Compound	Symmetry	System	Functional	Remark	Single-atom spring constant k_max along the stiffest direction with all other atoms clamped [eV/Å²]	on-site force constant along the intermediate principal axis (all other atoms fixed) [eV/Å²]	Lowest eigenvalue of the single-atom Hessian (all other atoms frozen) [eV/Å²]
C-type Y2O3	-	O-Ge pair (O_i–Ge_Y), charge +1, C1 symmetry, atom: the defect's O, with 1 O, 1 Ge and 2 Y as neighbours	DFT (r2SCAN)	-	25.6	13.2	3.33
beta-Ga2O3	C2/m	substitutional N impurity at the O site (N_O), charge +1, at a 3-fold site of O, Cs symmetry, atom: the defect's N, with 1 O and 3 Ga as neighbours	DFT (r2SCAN)	-	21.8	21.5	17.2
HfO2	Pca2_1	Ti-N pair (Ti_Hf–N_O), charge +3, at a 3-fold site of O, C1 symmetry, atom: the defect's N, with 2 O, 1 Ti and 1 Hf as neighbours	DFT (r2SCAN)	the structure may be metastable in r2SCAN	31.2	18.3	16.9
4H-SiC	P6_3mc	vacancy-S pair (V_Si–S_C), 4H polytype, charge -2, Cs symmetry, atom: the defect's S, with 3 Si as neighbours	DFT (r2SCAN)	-	19.1	18.9	11.4
diamond-cubic Ge	-	C-As pair (C_Ge–As_Ge), at the measured lattice, charge -1, C3v symmetry, atom: the defect's C, with 3 Ge as neighbours	DFT (r2SCAN)	the cell may be too small; may depend on the cell's size and k-points	18.3	18.2	1.54
zinc-blende GaAs	F-43m	Li-Mg pair (Li_i–Mg_Ga), charge 0, C2v symmetry, atom: the defect's Li, with 4 As, 5 Ga and 1 Mg as neighbours	DFT (r2SCAN)	-	3.55	3.45	3.18